Calculated properties

According to PBEsol, α-gallium germanium telluride has a total magnetic moment per atom of 0.00 Bohr magnetons per atom.

According to r²SCAN+rVV10, LaCo2B2 (space group I4/mmm) has a total magnetic moment per atom of 0.00 Bohr magnetons per atom.

At the PBEsol level, barium imide (space group I4mm) shows a total magnetic moment per atom of 0.00 Bohr magnetons per atom.

According to PBEsol, LaPdP (space group P63/mmc) has an electrical resistivity at 300 K of 54.7 micro-ohm cm.

According to r²SCAN, from the Fermi surface, CaSc3O4 (space group Pm-3m) has a mean intraband plasma frequency of 6.19 eV.

According to r²SCAN+rVV10, BiAuBr6 (space group P-1) has a highest pure quadrupole resonance frequency of bismuth-209 of 80.9 MHz.

According to r²SCAN+rVV10, Li11Si6As5Te22 (space group C2) (gap: HSE06, wavelength: 589, thickness: 30) has a calculated Kane energy parameter of the lowest vertical band-to-band transition of 0.14 eV.

At the HSE06 level, Tl4SeCl2 (space group I-42d) shows a calculated band gap Eg of 1.61 eV.

At the HSE06 level, zinc orthosilicate (space group I-42m) shows a formation enthalpy of -2.15 eV atom⁻¹. When Zn2SiO4 (R-3) is measured, the formation enthalpy is -1644 kJ/mol.

According to r²SCAN, from the optical spectrum, CaAl (space group Cmcm) has a ħω_p (Drude) of 4.26 eV.

At the r²SCAN, from the Fermi surface level, PdPtTe3 (space group R-3m) shows a mean intraband plasma frequency of 4.10 eV.

At the the Bethe-Salpeter equation (on r²SCAN's bands) level, BSeBr (space group Pnma) shows a BSE binding energy of the lowest singlet exciton of 0.810 eV, a splitting between the lowest singlet and the lowest bright exciton of 0.000 meV, a total oscillator strength of the lowest bright exciton of 2.96 per nm³, a polarization-maximized oscillator strength of the lowest bright excitonic transition of 8.9 per nm³ and a ΔEST of 194.5 meV.

At the r²SCAN+rVV10 level, lithium metaphosphate (space group Cc) (remark: without LO-TO splitting) shows a top zone-centre optical mode of 1269 1/cm.

At the HSE06 level, Ca2SeS (space group R-3m) shows a total magnetic moment per atom of 0.00 Bohr magnetons per atom.

At the r²SCAN, from the optical spectrum level, LiAu2Zn (space group Fm-3m) shows a ħω_p (Drude) of 8.78 eV.

According to r²SCAN, IrSiAs (space group Pmn21) has a formation enthalpy of -0.51 eV atom⁻¹.

At the DD-r²SCANH with spin-orbit coupling level, Tl4BSe2SCl (space group Cm) shows a calculated band gap Eg of 2.14 eV.

At the HSE06 level, NaAsTe2 (space group R-3m) shows a calculated band gap Eg of 1.24 eV.

At the r²SCAN level, LiPt4In4 (space group R-3m) shows a calculated band gap Eg of 0.00 eV.

According to r²SCAN, geikielite (magnesium metatitanate) has a CBM effective mass of 5.07 m_e.

At the HSE06 level, hydroromarchite (Sn3O2(OH)2) shows a calculated band gap Eg of 2.91 eV.

At the r²SCAN+rVV10 level, SnBi2Po2Te2 (space group R-3m) (remark: without LO-TO splitting) shows a top zone-centre optical mode of 130 1/cm.

At the a constant relaxation time in r²SCAN with spin-orbit coupling level, thallium indium selenide (space group R3m) (temperature: 600, doping: 19) shows an n-type Seebeck coefficient S (10¹⁹ cm⁻³, 600 K, CRTA) of -371 μV/K and a CRTA Seebeck coefficient α at nh = 10¹⁹ cm⁻³ and T = 600 K of 360 μV/K.

At the an optimally tuned hybrid with spin-orbit coupling level, CsZnAuCl4 (space group C2) shows a calculated band gap Eg of 6.04 eV.